{"formula": "N absorbed interstitially below the ferromagnetic Co(0001) surface", "case": "N adlayer at 4.2 at./nm² (2 at./cell), most weakly held atom buried at its energetically preferred site 2.15–4.3 Å down, rest of the layer still on the surface", "xc": "rev-vdW-DF2", "remark": "this method missed its lab check on pure metals", "ΔE relative to on-surface N [eV]": 0.86}
{"formula": "subsurface N interstitial in tetragonal MoSi₂(110), Mo/Si-terminated", "case": "N adlayer at 5.6 at./nm² (3 at./cell), most weakly held atom buried at its energetically preferred site 2.15–4.3 Å down, rest of the layer still on the surface", "xc": "RPBE on rescaled rev-vdW-DF2 geometries", "remark": "the same calculation in rev-vdW-DF2 missed its lab check on pure metals", "ΔE relative to on-surface N [eV]": 2.86}
{"formula": "subsurface interstitial N under the Ru(10-11) surface", "case": "the most weakly bound atom of an adsorbed layer of 4.5 N atoms/nm² (3 per cell), with the others left on the surface, most stable site up to 2.15 Å deep", "xc": "r²SCAN+rVV10 on rescaled rev-vdW-DF2 geometries", "remark": "the same calculation in rev-vdW-DF2 missed its lab check on pure metals", "ΔE relative to on-surface N [eV]": 1.82}
{"formula": "subsurface interstitial N under the Si/Ti-terminated C54-TiSi2(131) surface", "case": "axes a < b < c, the most weakly bound atom of an adsorbed layer of 5.4 N atoms/nm² (4 per cell), with the others left on the surface, most stable site up to 2.15 Å deep", "xc": "BEEF-vdW on rescaled rev-vdW-DF2 geometries", "remark": "the same calculation in rev-vdW-DF2 missed its lab check on pure metals; metastable, as a structure with a displaced host atom lies lower", "ΔE relative to on-surface N [eV]": 1.11}
{"formula": "subsurface interstitial N under the stepped Ir(211) surface", "case": "the most weakly bound atom of an adsorbed layer of 9.6 N atoms/nm² (7 per cell), with the others left on the surface, most stable site up to 2.15 Å deep", "xc": "BEEF-vdW on rescaled rev-vdW-DF2 geometries", "remark": "the same calculation in rev-vdW-DF2 missed its lab check on pure metals; reference state: metastable, as a structure with two adatoms bonded lies lower", "ΔE relative to on-surface N [eV]": 1.07}
{"formula": "subsurface interstitial N under the Mo(100) surface", "case": "the most weakly bound atom of an adsorbed layer of 10.1 N atoms/nm² (8 per cell), with the others left on the surface, most stable site 2.15 to 4.3 Å deep", "xc": "RPBE on rescaled rev-vdW-DF2 geometries", "remark": "the same calculation in rev-vdW-DF2 missed its lab check on pure metals", "ΔE relative to on-surface N [eV]": 1.85}
{"formula": "interstitial N impurity in the subsurface of Rh(211) (stepped)", "case": "N adlayer at 9.9 at./nm² (7 at./cell), most weakly held atom buried at its energetically preferred site 2.15–4.3 Å down, rest of the layer still on the surface", "xc": "r²SCAN+rVV10 on rescaled rev-vdW-DF2 geometries", "remark": "the same calculation in rev-vdW-DF2 missed its lab check on pure metals; the slab may have a lower magnetic state; metastable, as a structure with another adatom moved lies lower; reference state: metastable, as a structure with two adatoms bonded lies lower", "ΔE relative to on-surface N [eV]": 0.61}